1. Ti3C (R-3m): DFT-PBEsol net spin moment 0.00 μB per atom
2. La2Se3 (Pnma): r2SCAN+rVV10 bulk modulus B 66 GPa